Calculated properties

1. the reaction NH3* → NH2* + H* on Mo(110) precovered with 8.9 Cl per nm², 1.12 nm² cell: RPBE//rev-vdW-DF2 (remark: the layer rearranges into a higher form than its reference, and a lower one may exist; the barrier may be too high, as the path starts above the reactants' lowest state) reverse activation barrier from the separately adsorbed products 1.21 eV
2. decomposition of surface-bound HCO to surface-bound CH and O on Rh(111) with 4.0 coadsorbed CHC per nm², 1.01 nm² surface supercell: RPBE//rev-vdW-DF2 (remark: the surface itself rearranges; counts from the reactant's rearranged layer) reverse activation barrier from the separately adsorbed products 1.91 eV, transition-state destabilization relative to the clean surface, both energies referenced to the gas (positive = less stable) 0.48 eV
3. reaction Ru(acac)2(CO)2* → Ru(CH3C(O)CHC(CH2)O)(acac)(CO)2* + H* on Ru(0001) precovered with 15.7 Si per nm², 1.59 nm² cell, acac: acetylacetonate: r2SCAN+rVV10//rev-vdW-DF2 (remark: the same calculation in rev-vdW-DF2 missed its lab check on clean surfaces' barriers; an adsorbed state may be short-lived; the search may have missed a lower arrangement of the layer; the barrier may be too low, as DFT didn't follow the whole path) reverse activation barrier from the separately adsorbed products 3.61 eV